PdRb2H2 (#139), (110) face, film 9.0 angstroms in thickness
functional: HSE06 hybrid DFT
conduction band minimum below the vacuum level: 1.50 eV

Sb2STe2 (Pm), sheet, 1 layer
functional: r2SCAN+rVV10
remark: doubtful
conduction band minimum below the vacuum level: 4.47 eV

Bi2Sr3 (#164), (11-20) face, film 14.1 angstroms in thickness
functional: GGA-PBEsol
conduction band minimum below the vacuum level: 3.15 eV

CaO3, (010) film, about 9 Å thick, with S for the outermost O
functional: v2-sregTM
conduction band minimum below the vacuum level: 3.84 eV

ordered W0.5Mo0.5S1.5Se0.5 (#12), two-dimensional crystal, 1L
functional: HSEsol
remark: doubtful
conduction band minimum below the vacuum level: 3.80 eV

GeSi5 (R32), (0001) surface, 12.7 Å film, hydrogen-capped
functional: GGA-PBEsol
conduction band minimum below the vacuum level: 3.84 eV

PdTi2S6 (#2), two-dimensional crystal, number of layers: 3
functional: MS-B86bl
conduction band minimum below the vacuum level: 5.12 eV

ZrTeHI (#160), two-dimensional crystal, 1L
functional: HSE06+D3(BJ)
remark: doubtful
conduction band minimum below the vacuum level: 2.50 eV

WSrO4 (#36), (110) face, film 11.2 angstroms in thickness
functional: HSE06 hybrid DFT
remark: doubtful: the cells may differ in a second way, such as a distortion that only some of them made, so their differences needn't come from the stated change
conduction band minimum below the vacuum level: 2.42 eV

LuRbFr2F6 (#225), (110) face, film 13.6 angstroms in thickness
functional: r2SCAN+D3(BJ)-ATM
conduction band minimum below the vacuum level: 1.25 eV

Sb6S2Te7 (#12), (110) face, film 8.2 angstroms in thickness
functional: HSE06 hybrid DFT
conduction band minimum below the vacuum level: 4.27 eV

TiP2O6F2 (#147), two-dimensional crystal, number of layers: 2
functional: r2SCAN+D3(BJ)
conduction band minimum below the vacuum level: 5.12 eV